a-InGaZnO$_4$ (cooling rate 3 K/ps), Ga atom (bonded to 5 O; to 4 O without the defect; 3.60 Å from the defect) at an O vacancy holding one H (charge +1; as H on metal; the missing O was bonded to 2 In and 1 Zn; nearest metals Zn at 2.1 Å, In at 2.1 Å, In at 2.1 Å, Ga at 3.0 Å and Zn at 3.5 Å) / DFT (r2SCAN) (remark: such values missed their lab check; a learned potential made the glass) / ⁷¹Ga quadrupolar coupling constant C_Q 18.7 MHz / quadrupolar asymmetry parameter η$_Q$ 0.84
amorphous HfO$_2$ with 6.7 OH groups/nm², O atom (in C5HF6O2; bonded to C, and to Hf of the surface) of reacted hexafluoroacetylacetone (enol) (split into C5HF6O2 (on Hf) and H (on O)), adsorbed at a surface density of 0.84 × 10¹⁴ per cm² / HSE06 ΔSCF on r2SCAN+rVV10 geometries (remark: not checked against measurements; one small patch, and a learned potential made the glass; other products may be lower) / core-level O 1s binding-energy shift (relative to O bonded to C in gaseous Hhfac) -2.56 eV
Zn at a Σ3(110) twist GB in bcc Mo, solute coverage of one atom per 0.84 nm² / DFT (r2SCAN) (remark: only its sign was checked against measurements) / change in Griffith work of interfacial separation per solute atom (Rice-Wang, negative if embrittling), solute at the energetically preferred site on either fracture surface -0.88 eV / segregation-induced change in ideal work of fracture per unit area, solute at its most stable site on either fracture surface -0.17 J m⁻²
clean (110) facet of W, reaction Mo(NtBu)2(NMe2)2 → Mo(NtBu)2(NMe2)* + NMe2* (Mo(NtBu)2(NMe2)2 = bis(tert-butylimido)bis(dimethylamido)molybdenum) at a full inhibitor layer of ethanol (bound by EtOH → C2H5O* + ½ H2; 6.7 per nm²), lateral cell area 1.48 nm², under 10 Pa of gas / transition-state theory on r2SCAN+rVV10 (remark: not checked against measurements; a higher saddle may lie on the way; an unconfirmed saddle; the inhibitors move aside, over an unknown barrier; with estimated vibrations) / log10 of the attempt frequency for reaction from the adsorbed state in s⁻¹ at 250 °C 9.3 / log10 of the surface reaction rate constant relative to the adsorbed state, k in s⁻¹, T = 250 °C -29.7
free-standing (111) slab of monoclinic (P21/c) ZrO$_2$ with 8 cation layers, with 4 adsorbed H$_2$O per face in a 49 Å² surface unit cell / r2SCAN+rVV10 (remark: not checked against measurements; sensitive to the arrangement of H; the k-mesh can miss a band edge) / ionisation potential averaged over the two faces 6.42 eV / electron affinity referenced to the mean vacuum level of the two surfaces 2.21 eV / theoretical energy band gap (counting any surface states) 4.21 eV
otherwise H-covered 4H-SiC(000$\bar{1}$), reaction BH2* → BH* + H* (decomposition of an adsorbed fragment; the group's H moves to a surface C atom that is two bonds from its site) at two neighbouring top atoms (C-BH2 and bare C), 0.98 nm² surface cell / HSE06-D3(BJ)//r2SCAN+rVV10 (remark: r2SCAN+rVV10 missed its lab check on barriers) / barrier height 1.11 eV / reverse activation barrier E$_a$(rev) 1.18 eV
H$_2$ on Ru(0001) precovered with 0.25 ML O in hcp sites, (2×2) cell, associative (non-dissociative) adsorption at 0.99 nm⁻² / vdW-DF2 (remark: not checked against measurements; partly dissociated, with a bond stretched by over 18%) / E$_{ads}$ (negative for stable adsorption) -0.21 eV
amorphous Si$_3$N$_4$ with surface densities of 4.3 NH$_2$ and 4.3 NH per nm², reaction [C5H7O2]* + RuCpEt(CO)2 → [C5H7O2]Ru(C5H5)Et(CO)* + CO (RuCpEt(CO)2 = dicarbonyl(cyclopentadienyl)(ethyl)ruthenium) at a full inhibitor layer of acetylacetone (enol) (bound by Hacac + NH2* → C5H7O2* + NH3; 3.4 per nm²), less one molecule per cell,, lateral cell area 1.16 nm², under 10 Pa of gas / transition-state theory on r2SCAN+rVV10 (remark: not checked against measurements; an unconfirmed saddle; its edge-sharing tetrahedra may be unusually reactive; one patch of a glass that a learned potential made; the slab has a lower form; with estimated vibrations) / log10 of the attempt frequency for reaction from the adsorbed state in s⁻¹ at 250 °C 11.4 / log10 of the surface reaction rate constant relative to the adsorbed state, k in s⁻¹, T = 250 °C -11.4
V_Si near the 4H-SiC/SiO$_2$ interface, SiO$_2$ on both polar faces, 0.7 Å into the 4H-SiC from interface 1, the Si face, (0001), of 4H-SiC against SiO2, at a site bonded to 3 C + 1 O / DFT (r2SCAN) (remark: one site in one model; the defect moves or rebonds away from this site; includes a wider rearrangement of the stack; not converged with the cell's size; the same calculation in HSE06 missed its lab check) / 0/-2 trap level above the valence band edge of 4H-SiC 1.64 eV
polar orthorhombic (Pca21) HfO2 with Al on 6.25% of the cation sites and Ta on 6.25% of the cation sites, stress-free, one quasi-random Hf28Al2Ta2O64 cell, uniform polarization reversal with the polar and spacer layers swapping roles / DFT (r2SCAN) (remark: the same calculation in r2SCAN+rVV10 missed its lab check; real films switch at far lower fields) / intrinsic coercive field for forward switching, from the steepest slope of the energy path 15.9 MV/cm / intrinsic coercive field from the maximum slope of the switching path, backward 15.7 MV/cm
free-standing α-Al$_2$O$_3$(11$\bar{2}$0) slab (corundum, R$\bar{3}$c) with 6 cation layers, reference cell for hkl: 4.8 × 4.8 × 13.0 Å, adsorbate loading per face: 2 HF per 36 Å² / r2SCAN+rVV10 (remark: not checked against measurements; sensitive to the arrangement of H) / absolute electrostatic potential energy difference between the vacuum regions on either side of the slab 0.00 eV / Δ(E$_{vac}$ − E$_{VBM}$) relative to the bare film (bulk VBM, mean of the two faces) -0.76 eV
Al on Ga's site in free-standing monolayer GaTe / hybrid DFT (HSE06) (remark: not checked against measurements) / formation energy when neutral (from fcc Al and solid Ga) -0.13 eV
rock salt GaN with Zn on 4.17% of the cation sites and Hf on 4.17% of the cation sites, stress-free, one quasi-random Ga44Zn2Hf2N48 cell / DFT (r2SCAN) (remark: the same calculation in HSE06 missed its lab check) / theoretical energy band gap (counting any defect levels) 1.00 eV
first intermediate in the aqueous oxidation of the Ga-P bond of Ga(OH)2(H2O)-PH2 (a cluster model of GaP) by Br2, 3 further explicit waters, etchant at 1 mol/L, multistep oxidation; at this point: with the bond whole and no new group other than water on the metal after the oxidant has split / B3LYP-D4/C-PCM / Ga–P(leaving group) distance 2.470 Å
Co(CO)(NO)* dissociation into Co(CO)* and NO* on the Co/Si-terminated CoSi$_2$(110) surface / rev-vdW-DF2 (remark: this method puts whole depositions too far uphill) / energy change of the surface reaction, each species adsorbed on its own -0.97 eV
gas-phase reaction Ag(iPr-amd) + H2O → Ag(OH) + HiPr-amd, iPr-amd: N,N'-diisopropylacetamidinato / r2SCAN-D4//PBE0-D3(BJ) (remark: not checked against measurements) / ΔH_298K for the reaction 54.1 kJ mol⁻¹
Si$_3$Ge in the P-4m2 structure with 2.08% substitution of Ge by Bi (2.5×10²⁰ cm⁻³), ordered alloy, periodically repeated neutral dopants, lattice constants fixed at the undoped r2SCAN values, no SOC / TASK on r2SCAN geometries (remark: not checked against measurements; the sampled k-points may miss some valleys) / Fermi energy above the conduction band edge for jellium doping of the pure host to the same electron density 0.299 eV
clean NiSi(010) (Pnma setting, b the shortest axis), C atom (in C2H6ClSi; bonded to 3 H and Si; one of 2 alike) of reacted SiMe2Cl2 (split into C2H6ClSi (on Ni and Si) and Cl (on Si)), adsorbed at a surface density of 0.89 × 10¹⁴ per cm² / RPBE ΔSCF on r2SCAN+rVV10 geometries (remark: not checked against measurements; the thin slab distorts; the surface is metastable, as it has a lower form; other products may be lower) / core-level C 1s binding-energy shift (relative to C bonded to 3 H and Si in gaseous SiMe2Cl2, after adding the adsorbate-free surface's work function) -1.77 eV
gas-phase reaction AsCl2(OMe) → AsCl2 + OMe / r2SCAN-D4//PBE0-D3(BJ) (remark: not checked against measurements) / reaction enthalpy for bond cleavage at 298 K 289.0 kJ mol⁻¹
substrate-free Hf$_{0.5}$Zr$_{0.5}$O$_2$ film with a thickness of 8 cation layers, cut parallel to the (011) plane of the polar Pca21 crystal, c-axis polarization, alternating hafnium and zirconium planes, H$_2$O uptake of 5 per 37 Å² per side / r2SCAN+rVV10 (remark: not checked against measurements) / ratio of mid-film to bulk polar displacement along the bulk polar direction 66 % / in-plane polar displacement of cations relative to anions at the film centre (magnitude) 0.201 Å / mid-film polar displacement δ$_z$ (cations relative to anions, z toward the positive face) 0.071 Å
Ge(100)-(2×1), with one OH and one H on each dimer, and every OH on the same side of the row, band of the symmetric C-H stretch of CH2 bonded to C and N (2 modes per cell) at the reacting site after the step O-H* + Hf(NEtMe)4 → O-Hf(NEtMe)3* + HNEtMe, 1.3 nm² cell / DFT-PBEsol (remark: not checked against measurements; the product may have lower forms; rough, from few k-points) / sum of the two in-plane components of the infrared intensity per cell 92 km/mol
low quartz (silica), $\mathrm{Li_{i}}$ defect / DD-RSH-CAM / d$_{min}$(Li–O), q = +1 1.94 Å / d$_{min}$(Li–O), q = 0 1.80 Å
the reaction SiH2F2* → SiHF2* + H* on Si-terminated tetragonal WSi2(112) / rev-vdW-DF2 (remark: this method missed its lab check) / activation energy (E$_a$) relative to the adsorbed reactant state 0.40 eV / apparent activation barrier, referenced to the gas-phase reactant 0.16 eV
gas-phase reaction GeF4(PH3) → GeF4 + PH3 / PBE0-D3(BJ) / interatomic distance from germanium to the phosphorus atom of the leaving ligand in the reactant 2.717 Å / total Mayer-Wiberg bond order to the leaving ligand 0.35 / relaxed force constant of the cleaved bond, before cleavage 13 N/m / net Bader charge on the leaving group in the reactant 0.18 e / unrelaxed electronic dissociation energy 64 kJ mol⁻¹